## TiGe2O6 [C2], (001) plane strained biaxially by +1.5%
PET-MAD-S 1.6 (machine-learned potential) results
total energy per atom referenced to zero strain: 1.046 meV atom⁻¹
avg. in-plane stress (+ = tension): 0.743 GPa

## Ni-Sn-Bi compound Ni3Sn2Bi2 [Cm], +1% [100] uniaxial strain
GGA-PBE results
cell length a: 12.81 Å
b-axis lattice constant: 4.128 Å
c: 5.456 Å
ρ: 9.843 g/cm^3
average nearest-neighbor distance ⟨d_NN⟩: 2.649 Å
shortest Ni–neighbor distance in the first coordination shell: 2.562 Å